| Crystal | Symmetry | Method | Cohesive energy by diffusion Monte Carlo [eV per atom] |
|---|---|---|---|
| potassium beryllium phosphate | No. 33 | diffusion Monte Carlo on cohesion (with LDA's fixed nodes) | 5.41 |